DFT results

DFT-LDA predicts that a (0001)-cut slab of Li (thickness: approx. 10 Å) has a density of states within about 0.2 eV of the Fermi level of 0.517 states/eV per atom.
DFT (PBEsol) gives Fe in Fm-3m (remark: doubtful) a density of states within about 0.2 eV of the Fermi level of 1.629 states/eV per atom and a mean Fermi velocity of 3.750 10⁵ m/s.
DFT (PBE) gives HfTi2N3 in I4/mmm a density of states within about 0.2 eV of the Fermi level of 0.373 states/eV per atom, a shear modulus (Hill average) of 168.8 GPa, a Young's modulus (Hill average) of 416.9 GPa, an elastic constant C11 of 503.9 GPa, an elastic constant C12 of 196.2 GPa and an elastic constant C13 of 112.8 GPa.
DFT (PBEsol) gives a (010)-cut slab of TaMo (parent-cubic {110} orientation, with a thickness of about 14 Å) a density of states within about 0.2 eV of the Fermi level of 0.764 states/eV per atom.
PW91 predicts that TiSi(010) surface in Cmmm (8.4 Å thick) has a density of states within about 0.2 eV of the Fermi level of 0.866 states/eV per atom.
DFT (PBE) gives a (11-20)-cut slab of CoNiGeSi3 (about 8 Å thick, with palladium in place of the outermost cobalt) a density of states within about 0.2 eV of the Fermi level of 0.239 states/eV per atom.
vdW-DF2 predicts that SeS in P4/mmm has a density of states within about 0.2 eV of the Fermi level of 0.481 states/eV per atom and a mean Fermi velocity of 14.35 10⁵ m/s.
PBEsol+U predicts that TiIrO4 in Cmmm has a density of states within about 0.2 eV of the Fermi level of 0.382 states/eV per atom.
LDA (VWN) predicts that the (111) surface of L12 Pd3Fe in Pm-3m (8.8 Å film) has a density of states within about 0.2 eV of the Fermi level of 0.916 states/eV per atom, a spin polarisation near the Fermi level of -47.07 % and a largest spin moment on one atom of 3.236 μB.
DFT (PBE) gives B1 YSb(001) surface (12.2 Å thick) a density of states within about 0.2 eV of the Fermi level of 0.136 states/eV per atom.
optB88-vdW gives the (010) surface of HfNb2TiC4 in C2/m (7.9 Å film) a density of states within about 0.2 eV of the Fermi level of 0.331 states/eV per atom.
DFT (PBEsol) predicts that RuNi in P4/mmm has a density of states within about 0.2 eV of the Fermi level of 1.366 states/eV per atom and a mean Fermi velocity of 3.710 10⁵ m/s.
RPBE predicts that BeGeAs2(11-20) surface in R3m (5.8 Å thick) (remark: doubtful) has a density of states within about 0.2 eV of the Fermi level of 0.255 states/eV per atom.
DFT (PBE) gives ordered WGe0.5Si1.5(010) surface in Amm2 (6.9 Å thick) a density of states within about 0.2 eV of the Fermi level of 0.646 states/eV per atom.
DFT (PBE) predicts that FeCoB2(010) surface in P2_1/m (7.5 Å thick) has a density of states within about 0.2 eV of the Fermi level of 0.607 states/eV per atom, a spin polarisation near the Fermi level of -59.35 % and a largest spin moment on one atom of 1.851 μB.
DFT (PBEsol) predicts that D019 Ti3In(0001) surface in P6_3/mmc (7.1 Å thick) has a density of states within about 0.2 eV of the Fermi level of 2.205 states/eV per atom.
DFT (PBEsol) predicts that GeSiC(010) surface in Imm2 (6.8 Å thick) has a density of states within about 0.2 eV of the Fermi level of 0.165 states/eV per atom.
optB86b-vdW gives TaVP2(010) surface in Imm2 (9.9 Å thick) a density of states within about 0.2 eV of the Fermi level of 0.614 states/eV per atom.
DFT (PBEsol) gives Ni3Fe(100) surface in Pmmn (4.0 Å thick) a density of states within about 0.2 eV of the Fermi level of 1.270 states/eV per atom, a spin polarisation near the Fermi level of -69.10 % and a largest spin moment on one atom of 2.864 μB.
r2SCAN meta-GGA gives a (0001)-cut slab of TaCo3 (about 10 Å thick, with silver in place of the outermost cobalt) a density of states within about 0.2 eV of the Fermi level of 0.484 states/eV per atom, a spin polarisation near the Fermi level of -26.60 % and a largest spin moment on one atom of 1.007 μB.
DFT (PBE) gives the (001) surface of Ta2WSi6 in C222 (19.6 Å film) a density of states within about 0.2 eV of the Fermi level of 0.490 states/eV per atom.
DFT (PBE) predicts that LaSbTe(100) surface in P4/nmm (6.6 Å thick) (remark: doubtful) has a density of states within about 0.2 eV of the Fermi level of 0.909 states/eV per atom.
DFT (PBE) predicts that the (110) surface of Na2CdPb in F-43m (10.6 Å film) (remark: doubtful) has a density of states within about 0.2 eV of the Fermi level of 0.176 states/eV per atom.
optB88-vdW gives ordered PtGe0.5Si0.5(100) surface in Pmn2_1 (7.3 Å thick) a density of states within about 0.2 eV of the Fermi level of 0.446 states/eV per atom.